DFT results

monoclinic ordered La₂Rh₂Al₀.₅In₀.₅ in C2/m, monoclinic by r2SCAN → mean Al-site bond distance (CN = 4) 2.489 angstrom